Simulation summary

## monoclinic HfO2(-111) ALD starting surface with 2.3 terminal hydroxyls and 2.3 bridging hydroxyls (OH) per nm², reaction O-H* + O-Hf(OMe)3* → (O)2Hf(OMe)2* + MeOH (later ligand exchange; following O-H* + Hf(OMe)4 → O-Hf(OMe)3* + MeOH; the grafted Hf is bonded to two O of the surface), lateral cell area of 1.31 nm²
r2SCAN+rVV10 results
remark: this method missed its lab check on barriers; the path ends above the lowest product, and the step's own rise may be far lower
maximum uphill energy along the full pathway through desorption, from any state to any later one: 3.51 eV

## α-AlF3(01-12) at its sixfold site, ligand transfer F* + Sn(acac)2 → acac* + SnF(acac), which hands acac to a top Al atom (originally bonded to 6 F), 1.92 nm² cell
ωB97M-V//r2SCAN+rVV10 results
remark: r2SCAN+rVV10 missed its lab check on barriers; a lower path may exist; the product has a lower form; the saddle may be that of another motion
effective activation energy E_a,eff (largest uphill climb from any state to a later one, desorption included): 2.77 eV

## α-quartz SiO2(10-10) at 7.6 vicinal silanol groups/nm², etch step (*O)3Si(OH) + H2O(g) + H2O(g) → (*O)2Si(OH)2 + *OH + H2O(g) (H2O breaking the Si-O back bond, with a second H2O as the proton's relay), 1.31 nm² slab model
HSE06-D3(BJ)//r2SCAN+rVV10 with a CCSD(T) cluster correction results
remark: r2SCAN+rVV10 missed its lab check on barriers; a better way to the gas may need less; a lower path may exist
largest forward energy span between any two states of the reaction profile, including desorption: 3.13 eV

## fluorinated wurtzite ZnO(10-10), with 11.9 F per nm², ligand transfer F* + CF3COOH → CF3COO* + HF, which hands CF3COO to a top Zn atom (originally bonded to 4 F and 1 O), 1.34 nm² cell
RPBE//r2SCAN+rVV10 results
remark: r2SCAN+rVV10 missed its lab check on barriers; a lower path may exist; the barrier may be largely the molecule's release from another site; the product has a lower form; the saddle may be that of another motion; the surface is metastable, as it has a lower form
effective activation energy E_a,eff (largest uphill climb from any state to a later one, desorption included): 0.72 eV